Calculations on a Ga atom (with a share of the trapped electrons; neighbours O at 1.87, 1.90 and 1.94 Å; nearest metal Ga at 2.44 Å; 1.76 Å from the defect) at an O vacancy (charge 0; the missing O was bonded to 1 In and 2 Ga; nearest metals Ga at 1.7 Å, Ga at 1.8 Å, In at 2.6 Å, In at 3.2 Å and Zn at 3.5 Å) in amorphous oxide with a metal composition of In:Ga:Zn = 2:3:1 with r²SCAN ΔSCF (remark: not checked against measurements; a learned potential made the glass) yield a Ga 2p core-level shift (CLS) from the mean Ga binding energy in the pristine film of -0.40 eV.
Calculations on the Ag_i defect in wurtzite GaN in P6_3mc, No. 186 (charge +1, atom: Ga with 4 N at 1.86 to 2.11 Å, 1 Ag at 2.29 Å and 3 Ga at 2.58 to 2.68 Å, part of the defect) with PBEsol ΔSCF on r²SCAN geometries (remark: such values missed their lab check, which had only other elements) yield a ΔEB(Ga 2p) relative to the perfect crystal of 1.09 eV.
Calculations on a Ga atom (with a share of the trapped electrons; neighbours O at 1.85, 1.93 and 1.94 Å; nearest metal Zn at 2.40 Å; 1.7 Å from the defect) at an O vacancy holding one H (charge -1; as H on metal; the missing O was bonded to 1 In, 1 Ga and 1 Zn; nearest metals Ga at 1.7 Å, Zn at 1.7 Å, In at 2.4 Å, Ga at 2.6 Å and In at 2.9 Å) in a-InGaZnO4 with r²SCAN ΔSCF (remark: not checked against measurements; a learned potential made the glass; it may ionize in a larger cell; metals trap two of the electrons, and in HSE06 such forms are almost never as stable as charge +1; without the cell's charged background, about 0.2 eV higher per unit of positive charge) yield a Ga 2p core-level shift (CLS) from the mean Ga binding energy in the pristine film of -1.14 eV.
With PBEsol ΔSCF on r²SCAN geometries, we obtain for the (O_i–Zr_Ga) defect complex in beta-Ga2O3 (charge -1, on the Ga site with 6 O at 1.94 to 2.07 Å, atom: Ga with 5 O at 1.89 to 1.91 Å, 1.9 Å from the defect) (remark: such values missed their lab check, which had only other elements) a gallium 2p core-electron binding energy minus its value at the same site in the defect-free lattice of -0.92 eV and a Ga 2p core-level binding energy shift relative to the average over Ga sites in the perfect crystal of -0.85 eV.
Calculations on a Ga atom (bonded to 3 N at 1.98 to 2.02 Å; 3.0 Å from the defect's centre; 0.6 Å into the GaN from the interface at the Ga face (0001) of GaN) at an O vacancy with added F (charge 0; spin moment 1 μB; 1.0 Å into the amorphous SiO2 from the interface at the Ga face (0001) of GaN) in a stack of SiO2 on the polar planes of GaN with HSE06 ΔSCF (remark: atoms' shifts narrowly missed their lab check; one small model of the interface; the mean of any spin-split line) yield a Ga 2p CLS vs. the same atom with the defect absent of -1.00 eV.
Calculations on a Ga atom (neighbours O at 1.87, 1.93, 1.96 and 2.05 Å; H at 1.63 Å; nearest metal Ga at 2.88 Å; 1.63 Å from the defect) at an O vacancy with one H 2.1 Å away (charge -1; as H on metal; the missing O was bonded to 3 Ga; the metals nearest to the vacant site are Ga at 1.5 Å, Ga at 1.7 Å, Ga at 2.5 Å, Ga at 3.5 Å and Zn at 3.5 Å) in amorphous Ga-Zn oxide (Ga:Zn = 5:1) with r²SCAN ΔSCF (remark: not checked against measurements; a learned potential made the glass; metals trap two of the electrons; without the cell's charged background, about 0.2 eV higher per unit of positive charge) yield a Ga 2p core-level shift (CLS) from the mean Ga binding energy in the pristine film of -0.21 eV.
Calculations on a Ga atom (neighbours O at 1.88, 1.91, 1.94, 1.95 and 2.04 Å; nearest metal Ga at 3.13 Å) in amorphous In-Ga mixed oxide with a molar In-to-Ga ratio of 1:5 (undefected host, quenched structure no. 3) with HSE06 ΔSCF on r²SCAN geometries (remark: not checked against measurements; a learned potential made the glass) yield a Ga 2p core-level shift (CLS) from the mean Ga binding energy in the pristine film of 0.00 eV.
With r²SCAN ΔSCF, we obtain for a Ga atom (neighbours O at 1.81, 1.87, 1.99 and 2.08 Å; H at 1.59 Å; nearest metal Ga at 3.04 Å; 1.58 Å from the defect) at an O vacancy with one H 3.2 Å away (charge -1; as H on metal; the missing O was bonded to 3 In and 1 Ga; the metals nearest to the vacant site are Ga at 1.7 Å, In at 1.8 Å, In at 2.5 Å, Ga at 3.6 Å and Ga at 3.7 Å) in amorphous In-Ga oxide (In:Ga = 1:1) (remark: not checked against measurements; a learned potential made the glass; metals trap two of the electrons, and in HSE06 such forms are almost never as stable as charge +1; without the cell's charged background, about 0.2 eV higher per unit of positive charge) a Ga 2p core-level shift (CLS) from the mean Ga binding energy in the pristine film of -0.16 eV.